1. Hg1 I1 Na1 (Cmcm): r2SCAN+rVV10 E_f -0.92 eV/atom
2. zirconium dibromide (ZrBr2) (P63/mmc): rev-vdW-DF2 E_f -1.36 eV/atom [experimental value: ZrBr2 (phase not stated): formation enthalpy -410 kJ/mol]
3. Br2 Ca1 Hg1 O1 (P21/c): r2SCAN+rVV10 E_f -1.63 eV/atom
4. Ag1 Ba1 Sn3 (I4mm): r²SCAN E_f -0.44 eV/atom